DFT results

Ni at the (10-13)[1-210] symmetric tilt grain boundary in hcp Ru, one solute atom per 0.67 nm² by r²SCAN (remark: this method missed its lab check) => segregation energy from a substitutional site in bulk Ru (negative if bound) (most stable site) -0.45 eV